Simulation summary

RbInSbH in P3m1 by LDA => computed band gap Eg 0.75 eV
InFeF6 (indium iron fluoride) in P-1, -1.5% strain along [11-20], no Poisson relaxation by PBEsol0 => computed band gap Eg 5.84 eV
Li6AsP in P-6m2, superlattice, 1/1 stacking by RS-DDH => computed band gap Eg 1.30 eV
In2TeSe in Cm by TASK => computed band gap Eg 1.29 eV
AuGa7 in Fm-3m by HSE06 => computed band gap Eg 0.00 eV
LuNbO4 (lutetium niobium oxide) in P2/c by HSE06 => computed band gap Eg 4.98 eV
HfAgCu intermetallic in P4/nmm by r2SCAN => computed band gap Eg 0.00 eV
BN in Fmm2, shear strain of +3% between the [100] and [010] directions by HISS => computed band gap Eg 5.28 eV [experiment: unstrained BN (hexagonal, P63/mmc): band gap 6.0 eV (direct)]